Calculated properties

compound, case, functional, remark, result
aqueous Si-O scission with H3PO4 as the etching species (Si(OH)2F-OSiH3 cluster for SiO2), "no extra explicit H2O, [etchant] = 1 M, associative mechanism", ωB97M-V/C-PCM//B3LYP-D4, this method missed its lab check, "G_rel of the reactant complex (RC) at 25 °C, with the infinitely separated reactants set to zero 11.4 kJ/mol; first transition-state free energy referenced to the reactants at infinite separation (silicon–oxygen bond formation, 25 °C) 36.3 kJ/mol; Gibbs free energy of the first intermediate (adduct) relative to the separated reactants at 25 °C 30.7 kJ/mol; ΔG of TS2 vs. separated reactants (H transfer, 25 °C) 58.0 kJ/mol; ΔG of the second intermediate vs. separated reactants (adduct, 25 °C) 52.4 kJ/mol; free energy of the third transition state (Si-O bond breaking) with respect to the isolated reactants at 25 °C 53.0 kJ/mol"
the aqueous cleavage of the Si-Br bond of Si(SiH3)3-Br (a cluster model of silicon after a halogen's etch) by HF2⁻, "1 further explicit water, etchant at 1 mol/L, associative path", PBE0-D3(BJ)/SMD//B3LYP-D4, "this method missed its lab check; with so few waters the separated reactants lie too high, so the etchant seems too reactive", "G_rel of the reactant complex (RC) at 25 °C, with the infinitely separated reactants set to zero 36.3 kJ/mol; ΔG(INT) vs. separated reactants (adduct, 25 °C) 0.3 kJ/mol; ΔG(separated reactants → product complex) at 25 °C -21.6 kJ/mol"
"aq. Cl2 oxidation of SiH2(GeH3)-GeH3 (Si-Ge bond, SiGe cluster model)", "etchant conc. 1 M, single-step oxidation, 3 added explicit H₂O", ωB97M-V/C-PCM//B3LYP-D4, this method missed its lab check, "G_rel of the reactant complex (RC) at 25 °C, with the infinitely separated reactants set to zero 42.2 kJ/mol; Gibbs free energy of the transition state (Si–Cl and Ge–Cl formation, Si–Ge and Cl–Cl cleavage) relative to the separated reactants at 25 °C 131.5 kJ/mol; ΔG(separated reactants → product complex) at 25 °C -307.6 kJ/mol"
Si-Si bond cleavage in Si(OH)3-Si(SiH3)3 (a cluster model of silicon) by F⁻ in aqueous solution, "with 3 extra explicit water molecules and 1 M etchant, via an associative route", ωB97M-V/SMD//B3LYP-D4, this method missed its lab check, "G_rel of the reactant complex (RC) at 25 °C, with the infinitely separated reactants set to zero 14.8 kJ/mol; first transition-state free energy referenced to the reactants at infinite separation (silicon–fluorine bond formation, 25 °C) 40.8 kJ/mol; Gibbs free energy of the first intermediate (adduct) relative to the separated reactants at 25 °C 19.2 kJ/mol; free energy of intermediate 2, with the bond cleaved and a new group on the centre, relative to the isolated reactants at 25 °C -13.7 kJ/mol; ΔG(separated reactants → H-transfer TS3) at 25 °C 8.2 kJ/mol; ΔG(separated reactants → product complex) at 25 °C -68.7 kJ/mol"
Si-Si bond cleavage in Si(OH)3-SiH2F (a cluster model of silicon) by F⁻ in aqueous solution, "with 3 extra explicit water molecules and 1 M etchant, via an associative route", LC-ωPBE-D3(BJ)/SMD//B3LYP-D4, this method missed its lab check, "G_rel of the reactant complex (RC) at 25 °C, with the infinitely separated reactants set to zero 16.9 kJ/mol; first transition-state free energy referenced to the reactants at infinite separation (silicon–fluorine bond formation, 25 °C) 38.8 kJ/mol; ΔG(INT) vs. separated reactants (adduct, 25 °C) 27.1 kJ/mol; ΔG(TS2) vs. separated reactants (Si-Si breaks, H transfer, 25 °C) 70.4 kJ/mol; ΔG(separated reactants → product complex) at 25 °C -78.9 kJ/mol"
wet-chemical oxidation of the Ge-Ge bond in a GeH2(GeH3)-GeH3 cluster representing germanium by aqueous HO2⁻, "etchant conc. 1 M, single-step oxidation, 6 added explicit H₂O", r2SCAN-D4/SMD//B3LYP-D4, this method missed its lab check, "G_rel of the reactant complex (RC) at 25 °C, with the infinitely separated reactants set to zero 22.0 kJ/mol; ΔG‡ relative to separated reactants for 2 Ge-O bonds forming, Ge-Ge bond breaking and O-O bond breaking, 25 °C 85.3 kJ/mol; ΔG(separated reactants → product complex) at 25 °C -318.5 kJ/mol"
aqueous-phase Si–N bond scission in the SiCN cluster model Si(CH2SiH3)(OH)2-NHSiH3 by HF in the presence of H3PO4, "extra explicit H2O: 3, etchant: 1 mol/L, preassociated, mechanism: associative", PBE0-D3(BJ)/SMD//B3LYP-D4, this method missed its lab check, "G_rel of the reactant complex (RC) at 25 °C, with the infinitely separated reactants set to zero 15.5 kJ/mol; Gibbs free energy of the first transition state (Si-F bond formation and H transfer) relative to the separated reactants at 25 °C 45.2 kJ/mol; ΔG(INT) vs. separated reactants (adduct, 25 °C) -6.0 kJ/mol; relative free energy of TS2 at 25 °C (Si-N cleavage, separated reactants taken as zero) 1.7 kJ/mol; ΔG(separated reactants → product complex) at 25 °C -59.7 kJ/mol"
aqueous-phase Si–N bond scission by HF + H3O⁺ in the SiCN model cluster SiF3-NHCH3, "extra explicit H2O: 3, etchant: 1 mol/L, preassociated, mechanism: associative", r2SCAN-D4/SMD//B3LYP-D4, this method missed its lab check, "G_rel of the reactant complex (RC) at 25 °C, with the infinitely separated reactants set to zero 31.5 kJ/mol; Gibbs free energy of the first intermediate (adduct) relative to the separated reactants at 25 °C -31.7 kJ/mol; ΔG of the second intermediate vs. separated reactants (adduct, 25 °C) -76.5 kJ/mol; relative Gibbs energy of TS3 (Si-N scission and H transfer, 25 °C, separated reactants = 0) -2.3 kJ/mol; ΔG(separated reactants → product complex) at 25 °C -113.7 kJ/mol"
oxidation of the Ge–Si bond in GeH2(OH)-SiH3 (a cluster model of SiGe) by aqueous H2O2 in the presence of HF, "3 extra explicit H2O, preassociated etchant at 1 mol/L, multistep oxidation", ωB97M-V/C-PCM//B3LYP-D4, this method missed its lab check, "G_rel of the reactant complex (RC) at 25 °C, with the infinitely separated reactants set to zero 15.7 kJ/mol; ΔG of the pre-cleavage intermediate measured from the separated reactants at 25 °C 20.0 kJ/mol; Gibbs energy of the second transition state relative to the separated reactants (Ge-O forms, Si-O forms, Ge-Si breaks, O-O breaks and 2 H transfers, 25 °C) 75.7 kJ/mol; ΔG(separated reactants → product complex) at 25 °C -439.6 kJ/mol"
acid hydrolysis of the W–O bond in the WO3 cluster model WO2(OH)-OWO2OH by aqueous H3O⁺, "with 4 extra water molecules treated explicitly, 1 mol L⁻¹ etchant, via hydrolysis", ωB97M-V/C-PCM//B3LYP-D4, "this method missed its lab check; includes the metal's uptake of water; the metal may hold too few waters; forms with a further bridge, which can be much lower, were left out", "G_rel of the reactant complex (RC) at 25 °C, with the infinitely separated reactants set to zero -65.0 kJ/mol; ΔG(separated reactants → product complex) at 25 °C -42.7 kJ/mol"
Si–Si bond scission by HF2⁻ in water for the silicon model cluster SiF3–Si(OH)3, "with 3 extra explicit water molecules and 1 M etchant, via an associative route", r2SCAN-D4/SMD//B3LYP-D4, this method missed its lab check, "G_rel of the reactant complex (RC) at 25 °C, with the infinitely separated reactants set to zero -8.1 kJ/mol; Gibbs free energy of the first intermediate (adduct) relative to the separated reactants at 25 °C -32.4 kJ/mol; G(TS2) − G(separated reactants) for the Si–F bond-forming and H-transfer step at 25 °C -10.1 kJ/mol; ΔG of the second intermediate vs. separated reactants (adduct, 25 °C) -20.2 kJ/mol; ΔG(TS3) vs. separated reactants, Si–Si bond breaking, T = 25 °C 41.7 kJ/mol; relative free energy ΔG of the bond-cleaved intermediate Int3 bearing a new group on the centre at 25 °C (separated reactants taken as zero) 27.3 kJ/mol"
reaction of the HF2⁻ ion with SiH(GeH3)(OH)-H (a cluster model of SiGe) in water that breaks the Si-H bond, "with 3 extra explicit water molecules and 1 M etchant, via an associative route", LC-ωPBE-D3(BJ)/SMD//B3LYP-D4, this method missed its lab check, "G_rel of the reactant complex (RC) at 25 °C, with the infinitely separated reactants set to zero 23.5 kJ/mol; first transition-state free energy referenced to the reactants at infinite separation (silicon–fluorine bond formation, 25 °C) 61.3 kJ/mol; ΔG(INT) vs. separated reactants (adduct, 25 °C) 31.1 kJ/mol; ΔG(TS2, Si–H cleavage + H transfer) vs. separated reactants at 25 °C 63.0 kJ/mol; ΔG(separated reactants → product complex) at 25 °C -77.4 kJ/mol"
Si–Si cleavage step in silicon wet etching by aqueous OH⁻ with N(CH3)4⁺ (cluster model SiF3-SiH3), "extra explicit H2O: 3, etchant: 1 mol/L, preassociated, mechanism: associative", PBE0-D3(BJ)/SMD//B3LYP-D4, this method missed its lab check, "G_rel of the reactant complex (RC) at 25 °C, with the infinitely separated reactants set to zero 28.7 kJ/mol; Gibbs free energy of the first intermediate (adduct) relative to the separated reactants at 25 °C -70.0 kJ/mol; free energy of the second transition state (Si–Si bond breaking) with respect to the isolated reactants at 25 °C 5.5 kJ/mol; free energy of intermediate 2, with the bond cleaved and a new group on the centre, relative to the isolated reactants at 25 °C -20.5 kJ/mol; ΔG‡ of TS3 (step with 2 H transfers) with respect to the separated reactants at 25 °C -14.5 kJ/mol; ΔG(separated reactants → product complex) at 25 °C -164.8 kJ/mol"
Si-C bond of Si(OH)3-C6H5 cleaved by water in aqueous solution (a cluster model of an as-made or plasma-treated low-k film), "3 additional explicit water molecules, pure water, direct pathway without an adduct", ωB97M-V/C-PCM//B3LYP-D4, this method missed its lab check, "G_rel of the reactant complex (RC) at 25 °C, with the infinitely separated reactants set to zero 10.2 kJ/mol; ΔG‡ relative to separated reactants for Si-O bond formation, Si-C bond breaking and 4 H transfers, 25 °C 171.4 kJ/mol; ΔG(separated reactants → product complex) at 25 °C -76.3 kJ/mol"
aqueous Si-O scission with H3PO4 as the etching species (Si(OSiH3)F2-OSiH3 cluster for SiO2), "with 2 extra explicit water molecules and 1 M etchant, via an associative route", r2SCAN-D4/SMD//B3LYP-D4, this method missed its lab check, "G_rel of the reactant complex (RC) at 25 °C, with the infinitely separated reactants set to zero 26.1 kJ/mol; Gibbs free energy of the first intermediate (adduct) relative to the separated reactants at 25 °C 23.3 kJ/mol; ΔG of the second intermediate vs. separated reactants (adduct, 25 °C) 48.5 kJ/mol; free energy of the third transition state (Si-O bond breaking) with respect to the isolated reactants at 25 °C 60.8 kJ/mol; ΔG(separated reactants → product complex) at 25 °C 25.9 kJ/mol"
wet chemical oxidation of the Si-Si bond of SiH2F-SiH3 (Si cluster model) with aqueous H2SO5, "3 extra explicit H2O, preassociated etchant at 1 mol/L, multistep oxidation", PBE0-D3(BJ)/SMD//B3LYP-D4, this method missed its lab check, "G_rel of the reactant complex (RC) at 25 °C, with the infinitely separated reactants set to zero 27.5 kJ/mol; Gibbs free energy of the first transition state (Si-O bond formation and H transfer) relative to the separated reactants at 25 °C 81.0 kJ/mol; ΔG(INT) vs. separated reactants (adduct, 25 °C) 64.7 kJ/mol; ΔG(TS2) vs. separated reactants (Si–O forming, Si–Si and O–O breaking, 2 H transfers, 25 °C) 78.1 kJ/mol; ΔG(separated reactants → product complex) at 25 °C -488.7 kJ/mol"
wet-etch step in which aqueous HF2⁻ breaks the Si-O bond of SiH(OSiH3)2-OSiH3 (a cluster representing HSQ), "with 3 extra explicit water molecules and 1 M etchant, via an associative route", r2SCAN-D4/SMD//B3LYP-D4, this method missed its lab check, "G_rel of the reactant complex (RC) at 25 °C, with the infinitely separated reactants set to zero 34.6 kJ/mol; Gibbs free energy of the first intermediate (adduct) relative to the separated reactants at 25 °C 33.7 kJ/mol; Gibbs free energy of TS2 (2 H transfers) relative to the separated reactants at 25 °C 42.3 kJ/mol; ΔG of the second intermediate vs. separated reactants (adduct, 25 °C) 34.3 kJ/mol; G_rel of the 3rd intermediate (adduct, T = 25 °C, zero at isolated reactants) 39.9 kJ/mol; free energy of the third transition state (Si-O bond breaking) with respect to the isolated reactants at 25 °C 45.2 kJ/mol"
the aqueous cleavage of the Ge-O bond of Ge(OH)3-OSiH3 (a cluster model of SiGe's oxide) by OH⁻, "2 further explicit waters, etchant at 1 mol/L, associative path", ωB97M-V/C-PCM//B3LYP-D4, this method missed its lab check, "G_rel of the reactant complex (RC) at 25 °C, with the infinitely separated reactants set to zero -27.4 kJ/mol; Gibbs free energy of the first transition state (Ge-O bond formation and H transfer) relative to the separated reactants at 25 °C -4.3 kJ/mol; ΔG(INT) vs. separated reactants (adduct, 25 °C) -52.9 kJ/mol; relative free energy of TS2 at 25 °C (Ge-O cleavage, separated reactants taken as zero) -23.8 kJ/mol; ΔG(separated reactants → product complex) at 25 °C -42.7 kJ/mol"
"reaction of Si(SiH3)2F-SiH3 with H2O2/NH3 in water (Si-Si bond oxidation, silicon cluster model)", "3 extra explicit H2O, preassociated etchant at 1 mol/L, multistep oxidation", LC-ωPBE-D3(BJ)/SMD//B3LYP-D4, this method missed its lab check, "G_rel of the reactant complex (RC) at 25 °C, with the infinitely separated reactants set to zero 26.4 kJ/mol; ΔG(INT) vs. separated reactants (adduct, 25 °C) 6.2 kJ/mol; ΔG(TS2) vs. separated reactants (Si–O formation, Si–Si and O–O scission, H transfer, 25 °C) 52.1 kJ/mol; ΔG(separated reactants → product complex) at 25 °C -489.0 kJ/mol"
"oxidation of the Si-Si bond of SiF2-Si by H2O2 with NH3 in water, on an edge of a ten-atom silicon cage capped with H as on a (100) face (cluster model)", "3 extra explicit H2O, preassociated etchant at 1 mol/L, multistep oxidation", ωB97M-V/C-PCM//B3LYP-D4, this method missed its lab check, "G_rel of the reactant complex (RC) at 25 °C, with the infinitely separated reactants set to zero 30.7 kJ/mol; free energy of activation from the separated reactants to the first transition state at 25 °C (Si–O bond formation with 2 hydrogen transfers) 37.3 kJ/mol; ΔG(INT) vs. separated reactants (adduct, 25 °C) -3.2 kJ/mol; TS2 free energy at 25 °C referenced to infinitely separated reactants (Si-O bond making, Si-Si and O-O bond breaking) 11.6 kJ/mol; ΔG(separated reactants → product complex) at 25 °C -531.3 kJ/mol"
the aqueous cleavage of the Si-H bond of Si(CH3)3-H (a cluster model of hydrogen-rich SiC or SiCO) by F⁻, "3 further explicit waters, etchant at 1 mol/L, associative path", r2SCAN-D4/SMD//B3LYP-D4, this method missed its lab check, "G_rel of the reactant complex (RC) at 25 °C, with the infinitely separated reactants set to zero 24.6 kJ/mol; first transition-state free energy referenced to the reactants at infinite separation (silicon–fluorine bond formation, 25 °C) 101.8 kJ/mol; Gibbs free energy of the first intermediate (adduct) relative to the separated reactants at 25 °C 96.5 kJ/mol; relative free energy of TS2 at 25 °C (Si-H cleavage, separated reactants taken as zero) 97.5 kJ/mol; free energy of intermediate 2, with the bond cleaved and a new group on the centre, relative to the isolated reactants at 25 °C 70.1 kJ/mol; ΔG(separated reactants → H-transfer TS3) at 25 °C 76.1 kJ/mol"
aqueous cleavage of the Ge-Ge bond of Ge(OGeH3)(GeH3)2-GeH3 (a cluster model of germanium under its native oxide) by F⁻, "1 M etchant, +3 explicit H2O, direct reaction, no adduct formed", LC-ωPBE-D3(BJ)/SMD//B3LYP-D4, this method missed its lab check, "G_rel of the reactant complex (RC) at 25 °C, with the infinitely separated reactants set to zero 31.1 kJ/mol; G_rel of the intermediate after bond scission and attachment of a new group to the center (25 °C, reference: separated reactants) 133.7 kJ/mol; G(TS2) − G(separated reactants) for the Ge–O bond-forming and H-transfer step at 25 °C 152.3 kJ/mol; ΔG(separated reactants → product complex) at 25 °C 56.4 kJ/mol"
acetic-acid-mediated cleavage of the Si-N bond of Si(NHSiH3)2(OH)-NHSiH3 in water (cluster model of silicon nitride), "with 3 extra explicit water molecules and 1 M etchant, via an associative route", ωB97M-V/SMD//B3LYP-D4, this method missed its lab check, "G_rel of the reactant complex (RC) at 25 °C, with the infinitely separated reactants set to zero 22.6 kJ/mol; first transition-state free energy referenced to the reactants at infinite separation (silicon–oxygen bond formation, 25 °C) 54.6 kJ/mol; ΔG(INT) vs. separated reactants (adduct, 25 °C) 20.1 kJ/mol; relative free energy of TS2 at 25 °C (Si-N cleavage, separated reactants taken as zero) 33.9 kJ/mol; ΔG(separated reactants → product complex) at 25 °C 3.9 kJ/mol"
aqueous cleavage of the Si-O bond of Si(OH)3-OC2H5 (a cluster model of deposited SiO2) by water, "pure water, 3 explicit water molecules added, via the associative pathway", r2SCAN-D4/SMD//B3LYP-D4, this method missed its lab check, "G_rel of the reactant complex (RC) at 25 °C, with the infinitely separated reactants set to zero 3.5 kJ/mol; first transition-state free energy referenced to the reactants at infinite separation (silicon–oxygen bond formation, 25 °C) 60.0 kJ/mol; Gibbs free energy of the first intermediate (adduct) relative to the separated reactants at 25 °C 56.2 kJ/mol; ΔG of the second intermediate vs. separated reactants (adduct, 25 °C) 80.3 kJ/mol; G_rel of the 3rd intermediate (adduct, T = 25 °C, zero at isolated reactants) 52.0 kJ/mol; ΔG(separated reactants → product complex) at 25 °C 3.0 kJ/mol"
Zr-O bond cleavage of cluster Zr(OH)3-OZr(OH)3 (modelling ZrO2) by aqueous oxalic acid, "3 additional explicit waters, etchant concentration 1 mol/L, via initial coordination of the entering group to the metal", ωB97M-V/SMD//B3LYP-D4, "this method missed its lab check; includes the metal's uptake of water; the metal may hold too few waters; forms with a further bridge, which can be much lower, were left out", "G_rel of the reactant complex (RC) at 25 °C, with the infinitely separated reactants set to zero -86.4 kJ/mol; ΔG of the first intermediate (bond unbroken, new non-aqua ligand on the metal) vs. separated reactants at 25 °C -124.4 kJ/mol; ΔG(separated reactants → transition state 2) for forming the Zr–O bond at 25 °C -118.9 kJ/mol; Gibbs free energy of the second intermediate (bond intact, new non-water ligand on the metal) relative to the separated reactants at 25 °C -157.0 kJ/mol; free energy of the third transition state (Zr-O bond breaking) with respect to the isolated reactants at 25 °C -112.2 kJ/mol; ΔG(separated reactants → product complex) at 25 °C -150.3 kJ/mol"
the aqueous cleavage of the Si-N bond of SiF3-N(CH3)2 (a cluster model of SiCN) by water (helped by H3PO4), "3 further explicit waters, etchant at 1 mol/L, associative path", ωB97M-V/C-PCM//B3LYP-D4, this method missed its lab check, "G_rel of the reactant complex (RC) at 25 °C, with the infinitely separated reactants set to zero 28.3 kJ/mol; Gibbs free energy of the first transition state (Si-O bond formation and H transfer) relative to the separated reactants at 25 °C 37.5 kJ/mol; Gibbs free energy of the first intermediate (adduct) relative to the separated reactants at 25 °C -46.4 kJ/mol; ΔG(separated reactants → transition state 2) for forming the Si–O bond at 25 °C -19.2 kJ/mol; ΔG of the second intermediate vs. separated reactants (adduct, 25 °C) -61.9 kJ/mol; Gibbs free energy of the third transition state (Si–O cleavage with 2 H transfers) relative to the separated reactants at 25 °C -1.8 kJ/mol"
Ge-Ge bond oxidation by aqueous H2O2 in wet etching of germanium (modeled as a Ge(GeH3)(OH)F-GeH3 cluster), "reactants plus 3 explicit H2O, etchant conc. 1 M, multistep oxidative route", r2SCAN-D4/SMD//B3LYP-D4, this method missed its lab check, "G_rel of the reactant complex (RC) at 25 °C, with the infinitely separated reactants set to zero 13.2 kJ/mol; free energy of activation from the separated reactants to the first transition state at 25 °C (Ge–O bond formation with 2 hydrogen transfers) 45.2 kJ/mol; ΔG(INT) vs. separated reactants (adduct, 25 °C) 47.5 kJ/mol; TS2 free energy at 25 °C referenced to infinitely separated reactants (Ge-O bond making, Ge-Ge and O-O bond breaking) 69.6 kJ/mol; ΔG(separated reactants → product complex) at 25 °C -359.2 kJ/mol"
"Ge–Ge bond-breaking reaction of NH4⁺/HF2⁻ with Ge(GeH3)3-GeH3, a cluster model for germanium, in water", "3 extra explicit H2O, [preassociated etchant] = 1 M, direct route, no adduct", PBE0-D3(BJ)/SMD//B3LYP-D4, this method missed its lab check, "G_rel of the reactant complex (RC) at 25 °C, with the infinitely separated reactants set to zero 23.5 kJ/mol; ΔG(TS) relative to separated reactants (Ge–F formation, Ge–Ge scission, H transfer, 25 °C) 174.4 kJ/mol; ΔG(separated reactants → product complex) at 25 °C 71.2 kJ/mol"
aqueous-phase attack of the HF2⁻ ion that cleaves the Si–N bond of SiF3-NHSiH3 (a cluster representing silicon nitride), "with 4 extra explicit water molecules and 1 M etchant, via an associative route", LC-ωPBE-D3(BJ)/SMD//B3LYP-D4, this method missed its lab check, "G_rel of the reactant complex (RC) at 25 °C, with the infinitely separated reactants set to zero 25.3 kJ/mol; Gibbs free energy of the first intermediate (adduct) relative to the separated reactants at 25 °C -18.1 kJ/mol; ΔG of the second intermediate vs. separated reactants (adduct, 25 °C) -4.9 kJ/mol; G_rel of the 3rd intermediate (adduct, T = 25 °C, zero at isolated reactants) -55.9 kJ/mol; ΔG‡ of TS4 measured from the separated reactants at 25 °C (Si–N scission and H transfer) -24.0 kJ/mol; ΔG(separated reactants → product complex) at 25 °C -67.5 kJ/mol"
wet chemical oxidation of the Si-Ge bond in SiGe (cluster model Si(GeH3)(SiH3)(OH)-GeH3) by HO2⁻ in water, "reactants plus 3 explicit H2O, etchant conc. 1 M, multistep oxidative route", PBE0-D3(BJ)/SMD//B3LYP-D4, this method missed its lab check, "G_rel of the reactant complex (RC) at 25 °C, with the infinitely separated reactants set to zero -17.9 kJ/mol; first transition-state free energy referenced to the reactants at infinite separation (silicon–oxygen bond formation, 25 °C) 24.9 kJ/mol; ΔG(INT) vs. separated reactants (adduct, 25 °C) 2.9 kJ/mol; G(TS2) − G(separated reactants) at 25 °C (TS2: Ge–O formation, Si–Ge and O–O cleavage, H transfer) 9.5 kJ/mol; ΔG(separated reactants → product complex) at 25 °C -431.4 kJ/mol"
Zr–O bond cleavage in Zr(OH)3-OZr(OH)3 (ZrO2 cluster model) by acetic acid in aqueous solution, "3 additional explicit waters, etchant concentration 1 mol/L, via initial coordination of the entering group to the metal", r2SCAN-D4/SMD//B3LYP-D4, "this method missed its lab check; includes the metal's uptake of water; the metal may hold too few waters; forms with a further bridge, which can be much lower, were left out", "G_rel of the reactant complex (RC) at 25 °C, with the infinitely separated reactants set to zero -68.3 kJ/mol; Gibbs free energy of the first transition state (Zr-O bond formation and H transfer) relative to the separated reactants at 25 °C -53.9 kJ/mol; ΔG of the first intermediate (bond unbroken, new non-aqua ligand on the metal) vs. separated reactants at 25 °C -110.4 kJ/mol; Gibbs free energy of the second intermediate (bond intact, new non-water ligand on the metal) relative to the separated reactants at 25 °C -79.7 kJ/mol; free energy of the third transition state (Zr-O bond breaking) with respect to the isolated reactants at 25 °C -67.2 kJ/mol; ΔG(separated reactants → product complex) at 25 °C -73.6 kJ/mol"
"Ge(OH)F2-OSiH3 + H3O⁺ acid hydrolysis reaction (aqueous, Ge-O cleavage, SiGe oxide cluster model)", "with 3 extra explicit water molecules and 1 M etchant, via an associative route", ωB97M-V/C-PCM//B3LYP-D4, "this method missed its lab check; probably too high, as the hydronium must stay beside the bond", "G_rel of the reactant complex (RC) at 25 °C, with the infinitely separated reactants set to zero 46.1 kJ/mol; first transition-state free energy referenced to the reactants at infinite separation (germanium–oxygen bond formation, 25 °C) 55.2 kJ/mol; Gibbs free energy of the first intermediate (adduct) relative to the separated reactants at 25 °C 31.0 kJ/mol; Gibbs free energy of TS2 (2 H transfers) relative to the separated reactants at 25 °C 65.0 kJ/mol; ΔG of the second intermediate vs. separated reactants (adduct, 25 °C) 49.1 kJ/mol; ΔG(separated reactants → H-transfer TS3) at 25 °C 44.2 kJ/mol"